Computed values

Task: estimate the GGA-PBEsol result for Ga5NP2As2 (R3m) (on the lattice of Al5NP2As2).
Answer: density of states within about 0.2 eV of the Fermi level 0.068 states/eV per atom

Task: estimate the DFT-LDA result for alpha-CO.
Answer: elastic constant C11 -0.06 GPa, elastic constant C12 11.62 GPa and elastic constant C44 1.49 GPa
As measured, CO (P213) has a C11 of 2.41 GPa (α, 61 K, ultrasonic) and a C12 of 1.44 GPa (α, 61 K, ultrasonic).

Q: What does AM05 give for tetragonal FeInRh2 (P4/mmm, No. 123) (moments aligned in the same direction)?
A: The magnetic moment is 1.05 μB per atom.

Q: What does DFT-LDA give for monoclinic BaI4V (P2/m, No. 10) (moments aligned in the same direction)?
A: The volume is 35.7 Å³ per atom.